underdense amorphous InGaZnO4 of density 5.24 g/cm³, O atom (neighbours Ga at 1.86 Å (which has 3 O), Zn at 2.06 Å (5 O), Zn at 2.16 Å (4 O), In at 2.19 Å (5 O); 2.7 Å from the defect) at interstitial H (charge -1; as H on metal; nearest metals Ga at 1.6 Å, Ga at 2.5 Å, In at 2.7 Å, Ga at 3.2 Å and Ga at 3.8 Å) by r2SCAN ΔSCF (remark: not checked against measurements; a learned potential made the glass; usually not the lowest form at this charge; without the cell's charged background, about 0.2 eV higher per unit of positive charge) -> O 1s XPS binding energy shift vs. the mean over O atoms in the defect-free film -0.73 eV